Simulation summary

## NaGaGeO4 (space group I-4), N substituting for O, 1 in 20
PBEsol+D3 results
remark: doubtful: it relaxed to a cell whose proportions differ from the given one's by over 8%
total spin moment ms of the cell: 1 μB
largest atomic spin magnetic moment: 0.893 μB

## BaAlBO3F2 (space group P-62c, hexagonal), As_O, 1 of 18 replaced
PBEsol+D3 results
total spin moment ms of the cell: 1 μB
largest atomic spin magnetic moment: 0.619 μB

## Ga8N7P (space group Cm, monoclinic), V_Ga (q = 0) (site 3 of 6), supercell of 32 atoms
DD-r²SCANH results
total spin moment ms of the cell: 1 μB
largest atomic spin magnetic moment: 0.127 μB

## Na5NpO6 (space group C2/m, monoclinic), N_O (site 1 of 2), 1 of 18 replaced
DFT-PBEsol results
total spin moment ms of the cell: 1 μB
largest atomic spin magnetic moment: 0.310 μB

## CsRbMgSn (space group Amm2), neutral Mg-on-Sn antisite (site 1 of 2), 32-atom cell
TM results
remark: doubtful: the moment doesn't fit the electron count, so bands are partly filled on this k-mesh
total spin moment ms of the cell: 1.5 μB
largest atomic spin magnetic moment: 0.058 μB

## GaAl3N4 (space group I-42m), C substituting for N, 1 in 20
MGGAC results
total spin moment ms of the cell: 0.996 μB
largest atomic spin magnetic moment: 0.330 μB

## CdHgZnS3 (space group Pmm2, orthorhombic), Au_Zn (site 2 of 2), 1 of 4 replaced
r²SCAN+D3(BJ)-ATM results
remark: doubtful
total spin moment ms of the cell: 0.111 μB
largest atomic spin magnetic moment: 0.027 μB

## H2FePO5 (space group C2/c), Ni substituting for Fe, 1 in 4
DFT (r2SCAN) results
remark: not the ground state; doubtful: the cell isn't fully relaxed
total spin moment ms of the cell: 16 μB
largest atomic spin magnetic moment: 4.068 μB

## MgZrTa2O8 (space group P2, monoclinic), P_O (site 2 of 4), 1 of 16 replaced
LAK results
total spin moment ms of the cell: 1 μB
largest atomic spin magnetic moment: 0.311 μB

## TeO3 (space group R-3c), Ru substituting for Te, 1 in 8
r²SCAN+SOC results
total spin moment ms of the cell: 1.991 μB
largest atomic spin magnetic moment: 1.251 μB
magnitude of the largest atomic orbital magnetic moment: 0.023 μB

## Ag3CuCo2Sn2 (space group R-3m, rhombohedral), V_Co (q = 0), supercell of 32 atoms
DFT-PBEsol results
remark: doubtful
total spin moment ms of the cell: 1.164 μB

## trizinc divanadate (space group Cmce, orthorhombic), Pb_V, 1 of 4 replaced
HLE17 results
total spin moment ms of the cell: 1 μB
largest atomic spin magnetic moment: 0.312 μB

## Zr3Ni4Sb2As2 (space group Fmm2, orthorhombic), V_As (q = 0), supercell of 33 atoms
DFT-PBEsol results
remark: doubtful
total spin moment ms of the cell: 0.362 μB
largest atomic spin magnetic moment: 0.034 μB

## Sc2InAl3N6 (space group Pmm2), Cd substituting for Al (site 3 of 3), 1 in 12
r²SCAN+rVV10 results
total spin moment ms of the cell: 1 μB
largest atomic spin magnetic moment: 0.179 μB

## Sc3In2GaN6 (space group P-3m1, trigonal), V_Sc (q = 0) (site 2 of 2), supercell of 36 atoms
DFT-PBEsol results
remark: doubtful
total spin moment ms of the cell: 0.398 μB
largest atomic spin magnetic moment: 0.034 μB

## MgZnMo2O8 (space group P2), Ta substituting for Mo (site 1 of 2), 1 in 4
DFT (r2SCAN) results
total spin moment ms of the cell: 1 μB
largest atomic spin magnetic moment: 0.128 μB

## MgCd2Zn5O8 (space group Pm), neutral Zn vacancy (site 3 of 5), 32-atom cell
AK13 results
remark: doubtful: the moment doesn't fit the electron count, so bands are partly filled on this k-mesh
total spin moment ms of the cell: 1.606 μB
largest atomic spin magnetic moment: 0.467 μB

## 24R-carborundum, Li_Si (site 4 of 8), doped with 3.12% lithium
TM results
remark: doubtful: the moment doesn't fit the electron count, so bands are partly filled on this k-mesh
total spin moment ms of the cell: 1.88 μB
largest atomic spin magnetic moment: 0.273 μB

## TaIrCoAl (space group R3m), Ge substituting for Al, 1 in 8
DFT (r2SCAN) results
remark: doubtful
total spin moment ms of the cell: 0.035 μB
largest atomic spin magnetic moment: 1.674 μB

## Cs2LiPO4 (space group Cmc21, orthorhombic), V_Li (q = 0), supercell of 32 atoms
DFT (r2SCAN) results
total spin moment ms of the cell: 1 μB
largest atomic spin magnetic moment: 0.176 μB

## β-InSe (space group P63/mmc), V substituting for Se, 1 in 16
rVV10 results
remark: doubtful: the moment doesn't fit the electron count, so bands are partly filled on this k-mesh
total spin moment ms of the cell: 2.781 μB
largest atomic spin magnetic moment: 2.518 μB

## CrRuFeGe (space group R3m, rhombohedral), V_Ru (q = 0), supercell of 32 atoms
rVV10 results
remark: doubtful
total spin moment ms of the cell: 0.434 μB
largest atomic spin magnetic moment: 1.925 μB

## ordered Mg0.75Cd0.125Zn0.125S (space group P4/mmm, tetragonal), Bi_S (next to 6 Mg), 1 of 16 replaced
r²SCAN+D3(BJ) results
remark: doubtful
total spin moment ms of the cell: 0.333 μB
largest atomic spin magnetic moment: 0.110 μB

## pseudobrookite magnesium dititanate, In_Mg, 1 of 6 replaced
DFT (LDA) results
remark: doubtful: the moment doesn't fit the electron count, so bands are partly filled on this k-mesh
total spin moment ms of the cell: 0.625 μB
largest atomic spin magnetic moment: 0.067 μB

## CoC4N6 (space group Pnnm), Fe substituting for Co, 1 in 4
mBEEF results
total spin moment ms of the cell: 3 μB
largest atomic spin magnetic moment: 0.910 μB

## CsGaH4 (space group Pnma, orthorhombic), Sn_Ga, doped with 12.5% tin
N12 results
total spin moment ms of the cell: 1.001 μB
largest atomic spin magnetic moment: 0.195 μB

## Na4BrI3 (space group Pm-3m), Te substituting for I, 1 in 12
DFT-PBEsol results
total spin moment ms of the cell: 1 μB
largest atomic spin magnetic moment: 0.472 μB

## RbLiO (space group Pnma, orthorhombic), As_O, 1 of 8 replaced
PBEsol+SOC results
total spin moment ms of the cell: 0.960 μB
largest atomic spin magnetic moment: 0.284 μB
magnitude of the largest atomic orbital magnetic moment: 0.073 μB

## silicon(IV) oxide (space group Cmc21, orthorhombic), F_O (site 2 of 5), 1 of 16 replaced
DFT (LDA) results
total spin moment ms of the cell: 0.925 μB
largest atomic spin magnetic moment: 0.130 μB

## SrB4O7 (space group Pmn21), Ge substituting for B (site 2 of 2), 1 in 16
r²SCAN+rVV10 results
remark: doubtful: the cell isn't fully relaxed
total spin moment ms of the cell: 1 μB
largest atomic spin magnetic moment: 0.171 μB

## AgGaGeSe4 (space group I-4), neutral Ga vacancy, 56-atom cell
r²SCAN+D3(BJ) results
total spin moment ms of the cell: 1 μB
largest atomic spin magnetic moment: 0.266 μB

## Sb2Se2Te (space group R-3m, rhombohedral), W_Sb, 1 of 14 replaced
PBEsol+SOC results
remark: doubtful: the moment doesn't fit the electron count, so bands are partly filled on this k-mesh
total spin moment ms of the cell: 2.754 μB
largest atomic spin magnetic moment: 1.650 μB
magnitude of the largest atomic orbital magnetic moment: 0.114 μB